First-principles data

Compound  Symmetry  expt.  Theory  Remark  Compression modulus [GPa]
Li4 S6 Si1 Sn1  P1, #1  -  SevenNet-0 (machine-learned potential)  -  27
C1 Mg2  Fm3̄m, #225  bulk modulus = 87 GPa (cubic)  PET-MAD-S 1.6 (machine-learned potential)  -  91
Au1 Fe1 Pd2  P4/mmm, #123  -  EAM (force field)  -  173
Hg1 Se2 Te1  C2/m, #12  -  DFT (LDA)  doubtful: it relaxed to a cell whose proportions differ from the given one's by over 8%  44
Mg4 Pb1 Se5  Imm2, #44  -  DFT-PBEsol  -  43
Co2 Fe1 Nb3 Ti6  Cmmm, #65  -  DFT-PBEsol  -  162
Ir1 Mg1 Ru1 Ta1  F4̄3m, #216  -  DFT-PBEsol  -  233
Al1 Cs2 F1 H4  P4/mmm, #123  -  DFT (r2SCAN)  -  22